Simulation summary

compound; system; theory; remark; energy relative to the polar phase [meV per 4-atom cell]
single-layer GeS with the SnS-type structure; polar mode amplitude set to zero at the polar-phase cell parameters, biaxial strain -2%; r2SCAN; "not checked against measurements; the gap closes away from the polar form, so it's sensitive to the k-mesh"; 913.40
2D SnS (monolayer, SnS prototype); polar mode amplitude set to zero at the polar-phase cell parameters, biaxial strain -1%; HSE06 on r2SCAN+rVV10 geometries; not checked against measurements; 94.06
single-layer SnSe with the SnS-type structure; at +1% biaxial strain, in a form with the polar displacement turned along the zigzag axis, on the polar form's lattice; r2SCAN; not checked against measurements; 163.60